## Ge7Si25 (space group P1), Ga on Ge's site, site 1a at 1.0 0.99 0.25
HSE06 results
transition level above valence band (0/-1): 0.03 eV
transition level below conduction band (0/-1): 1.03 eV

## iridarsenite (iridium diarsenide), neutral vacancy on the As sublattice, site 4e at 0.35 0.63 0.13, As-rich
r2SCAN results
defect formation energy: 3.92 eV

## orthorhombic TbAgAs2 (space group Pnma, No. 62), (100)-oriented surface, terminated by a half-occupied layer of As, with Tb beneath
r2SCAN results
surface energy: 1.00 J/m²

## cubic GeSi7 (space group P-43m, No. 215), Ge-site P, in the growth that favours it most
r2SCAN with HSE06 band edges results
formation energy with Fermi level at valence band top (charge +1): -0.32 eV
formation energy with Fermi level at valence band top (charge 0): 0.62 eV

## double perovskite Ca2CrSbO6, (010)-oriented surface, terminated by 2 O, with Ca beneath
r2SCAN+U results
surface energy: 1.63 J/m²

## wurtzite zinc oxide (space group P63mc, No. 186), Zn-site In neighboring Zn-site In
r2SCAN results
binding energy (positive if they attract) (In_Zn(+1) + In_Zn(+1) → In_Zn–In_Zn(+2)): -0.47 eV

## SrRh2P2 (space group I4/mmm), (001) surface, ending in P over 2 Rh
r2SCAN results
work function: 4.78 eV

## monoclinic Sr5SeS4 (space group C2/m, No. 12), S-site Cl, site 4i at 0.4 0 0.1
HSE06 results
remark: further charges may be stable
transition level above valence band (+1/0): 3.24 eV
transition level below conduction band (+1/0): 0.05 eV

## orthorhombic zinc germanium nitride (space group Pna21, No. 33), N-site C, site 4a at 0.1 0.14 0.39
HSE06 results
transition level above valence band (0/-1): 1.27 eV
transition level below conduction band (0/-1): 1.98 eV

## Ba2ZnS3 (space group Pnma), (100) surface, ending in Ba over S and S
r2SCAN+rVV10 results
computed gap at face: 1.83 eV

## defect chalcopyrite CdAl2Te4, Te-on-Cd antisite defect, in the growth that favours it most
r2SCAN+rVV10 with HSE06 band edges results
remark: further charges may be stable
formation energy with Fermi level in mid gap: 1.25 eV

## WCo3 (space group Pmmn), (100) surface, ending in WCo3 over WCo3
r2SCAN results
moment within spheres of topmost atoms (Co): 1.53 μB